Computed values

Crystal	Theory	Remark	Result
the reaction AlCl3I* → AlCl3* + I* on Al-terminated θ-CuAl2(001)	harmonic transition-state theory on optB88-vdW//rev-vdW-DF2	the same calculation in rev-vdW-DF2 missed its lab check on barriers	log10 of the rate constant of the forward reaction in s⁻¹ at 200 °C 12.1; log10 of the rate constant of the forward reaction in s⁻¹ at 300 °C 12.1; log10 of the rate constant of the forward reaction in s⁻¹ at 400 °C 12.1; log10(k_rev/s⁻¹) at 300 °C, per site at unit coverages 10.4
the reaction Ru(C2H5)* + O* → Ru(CH3CH)* + OH* on Ru(10-15)	harmonic transition-state theory on rev-vdW-DF2	this method missed its lab check on barriers	log10 of the forward rate constant in site⁻¹ s⁻¹ at 200 °C and unit coverages 1.3; log10 of the forward rate constant in site⁻¹ s⁻¹ at 300 °C and unit coverages 3.3; log10 of the forward rate constant in site⁻¹ s⁻¹ at 400 °C and unit coverages 4.7; log10(k_rev/s⁻¹) at 300 °C, per site at unit coverages 4.0
elementary step cyclo[C(CH3)(NCH3)N(CH3)SiH]* → cyclo[C(CH3)(NCH3)N(CH3)Si]* + H* on the Ir(111) surface	harmonic transition-state theory on RPBE//rev-vdW-DF2	a bond is so stretched that an adsorbate may be little more than its pieces	log10 of the rate constant of the forward reaction in s⁻¹ at 200 °C 9.1; log10 of the rate constant of the forward reaction in s⁻¹ at 300 °C 9.9; log10 of the rate constant of the forward reaction in s⁻¹ at 400 °C 10.4
reaction Ti(N(CH3)2)2* → Ti(CH3NCH2)(N(CH3)2)* + H* on N/Ti-terminated TiN(100)	harmonic transition-state theory on rev-vdW-DF2	this method missed its lab check on barriers; the barrier may be too low, as DFT didn't follow the whole path	log10 of the rate constant of the forward reaction in s⁻¹ at 200 °C 7.5; log10 of the rate constant of the forward reaction in s⁻¹ at 300 °C 8.5; log10 of the rate constant of the forward reaction in s⁻¹ at 400 °C 9.2; log10(k_rev/s⁻¹) at 300 °C, per site at unit coverages 13.1
CHC* → CH* + C* on Co/Si-terminated CoSi2(110)	harmonic transition-state theory on r²SCAN+rVV10//rev-vdW-DF2	the same calculation in rev-vdW-DF2 missed its lab check on barriers	log10 of the rate constant of the forward reaction in s⁻¹ at 200 °C -6.7; log10 of the rate constant of the forward reaction in s⁻¹ at 300 °C -3.3; log10 of the rate constant of the forward reaction in s⁻¹ at 400 °C -0.8; log10(k_rev/s⁻¹) at 300 °C, per site at unit coverages -3.5
the reaction CH3CH* → CH2CH* + H* on Ni/Si-terminated NiSi(111)	harmonic transition-state theory on RPBE//rev-vdW-DF2	-	log10 of the rate constant of the forward reaction in s⁻¹ at 200 °C -1.2; log10 of the rate constant of the forward reaction in s⁻¹ at 300 °C 1.2; log10 of the rate constant of the forward reaction in s⁻¹ at 400 °C 2.9; log10(k_rev/s⁻¹) at 300 °C, per site at unit coverages -4.1
C2H6(ads) → C2H5(ads) + H(ads) on the Ni(111) surface	harmonic transition-state theory on RPBE//rev-vdW-DF2	the reactant is unbound in this method, so this means little	log10 of the rate constant of the forward reaction in s⁻¹ at 200 °C 1.5; log10 of the rate constant of the forward reaction in s⁻¹ at 300 °C 3.2; log10 of the rate constant of the forward reaction in s⁻¹ at 400 °C 4.4
Ta(NH)F5(a) + H(a) → Ta(NH)F4(a) + HF(a) on an ε-TaN(10-11) slab terminated by N atoms	harmonic transition-state theory on r²SCAN+rVV10//rev-vdW-DF2	the same calculation in rev-vdW-DF2 missed its lab check on barriers; freeing the products takes more than this barrier; the barrier may be far too high, as the path may not begin at the reactant's lowest pose; only an estimate, as no saddle converged; a reactant or product has no intact minimum	log10 of the forward rate constant in site⁻¹ s⁻¹ at 200 °C and unit coverages -3.3; log10 of the forward rate constant in site⁻¹ s⁻¹ at 300 °C and unit coverages -0.5; log10 of the forward rate constant in site⁻¹ s⁻¹ at 400 °C and unit coverages 1.5